Formula  Space group  Functional  Result
monoclinic Zn2Au6Mn  #12  DFT-r2SCAN  resistivity–mean free path product along the worst axis 19.4 ×10⁻¹⁶ Ω m²
tetragonal PdNi6Co  #123  DFT-r2SCAN  CIE 1976 lightness 87; CIELAB a* 0.00; CIELAB b* (+ yellow, − blue) 3; chroma in the CIE L*a*b* colour space 3